Be_Ga–F_N in gallium mononitride (charge +1, atom: Be with 3 N at 1.70 to 1.71 Å, part of the defect) was studied in HSE06 ΔSCF on r²SCAN geometries (remark: such values missed their lab check, which had only other elements), where its Be 1s core-level binding energy shift relative to substitutional Be on the Ga site in charge state -1 equals 1.11 eV.